First-principles data

Within HSE06 hybrid DFT, BaCa₂Bi₂ (P3̄m1, #164) is found to have a calculated least direct gap of 1.73 eV.